DFT results

1. CN2SnTi2 (#156), neutral Sn_Ti defect (next to 6 N), 24-atom simulation cell, with respect to the elemental phases: PBEsol defect formation energy 5.97 eV
2. GeO8Sn3 (#71), neutral V_Sn defect (site 2 of 2), 24-atom simulation cell, with respect to the elemental phases: MACE-MPA-0 (machine-learned potential) defect formation energy 11.34 eV
3. MoB4 (Immm), neutral B vacancy, 40-atom cell, B-rich: PBEsol defect formation energy 2.52 eV
4. antifluorite Rb2Te (#225), neutral V_Rb defect, 24-atom cell, Te-rich growth conditions: r2SCAN+rVV10 (remark: doubtful: it includes the strain energy of another functional's geometry) defect formation energy 1.25 eV
5. Al2GaInN4 (#82), neutral In_Ga defect, 40-atom simulation cell, with respect to the elemental phases: PBE (remark: doubtful: it includes the strain energy of another functional's geometry) defect formation energy 1.37 eV
6. SnSi5 (P-3m1), neutral Si vacancy (site 5 of 5), 36-atom cell, Si-rich: PET-MAD-S 1.6 (machine-learned potential) defect formation energy 1.26 eV
7. zircon-type LuO4P, neutral V_Lu defect, 36-atom simulation cell, with respect to the elemental phases: PBEsol defect formation energy 15.35 eV
8. zinc blende OZn, neutral Zn_i defect, 32-atom cell, O-rich growth conditions: PW91 (remark: doubtful: it includes the strain energy of another functional's geometry) defect formation energy 6.15 eV
9. InN3Sc2 (#164), neutral V_N defect (next to 3 In and 3 Sc), 24-atom simulation cell, with respect to the elemental phases: PW91 (remark: doubtful: it includes the strain energy of another functional's geometry) defect formation energy 2.17 eV
10. AlIn2N5Sc2 (#160), neutral N_i defect, 40-atom simulation cell, with respect to the elemental phases: PBEsol defect formation energy 3.14 eV
11. CV2 (P-3m1), neutral O interstitial, 27-atom cell, V-rich: r²SCAN (remark: doubtful: it includes the strain energy of another functional's geometry) defect formation energy -2.84 eV
12. Ba2O9SrTi3 (#6), neutral V_Ba defect (site 1 of 2), 30-atom simulation cell, with respect to the elemental phases: SevenNet-l3i5 (machine-learned potential) defect formation energy 8.35 eV